Computed values

compound & case & theory & remark & E$_a$ for the wall step through the defect, easier direction [eV] & E$_a$ for the wall step through the defect, harder direction [eV] & maximum cumulative energy rise as the domain wall passes the defect, easier direction [eV] & overall barrier to wall passage through the defect, higher-barrier direction [eV] \\
\hline
Fe-for-Ti substitution complexed with V_O at a tetragonal BaTiO$_3$ 180° DW (wall plane (100)) & SrTiO$_3$-clamped a and b, pair at (0.5, 0.5, 0.5) and (0, 0.5, 0.5) of nonpolar parent cell, total charge +1, DW area 65 Å²/pair, moving DW kept flat & PBEsol on r²SCAN+rVV10 geometries & not checked against measurements; uncorrected for its images' field, which can attract the wall & 0.203 & 0.234 & 0.376 & 0.384 \\